We ran r²SCAN on monoclinic Ir5Pt3Ni2 (Cm) (remark: doubtful: it includes the strain energy of another functional's geometry) and found that its energy of mixing from Ir4Ni and Pt4Ni in the R-3m structure is 64.48 meV/atom.